Calculations on Ru Σ7 (0001) twist GB (hcp) with Ni (A = 1.33 nm² per solute) with r2SCAN (remark: this method missed its lab check) yield a min E_seg vs. substitutional solute in bulk Ru (E_seg < 0: segregation favored) of -0.38 eV.